First-principles data

Crystal	System	Method	Remark	H binding energy relative to interstitial H 5.8 Å into a-InGaZnO4, positive if bound, E_F at the VBM of a-InGaZnO4 [eV]	Binding energy relative to interstitial H 5.8 Å into amorphous InGaZnO4, bound positive, midgap Fermi level of amorphous InGaZnO4 [eV]	E_B, positive when bound, relative to interstitial H 5.8 Å deep in amorphous InGaZnO4, E_F = E_CBM of amorphous InGaZnO4 [eV]
defect complex of Al_Ga and H near the interface of amorphous HfO2 on amorphous InGaZnO4	in the amorphous InGaZnO4, 6.4 Å away from interface 1	hybrid DFT (HSE06)	one site in one model; not checked against measurements	-0.31	-0.31	-0.31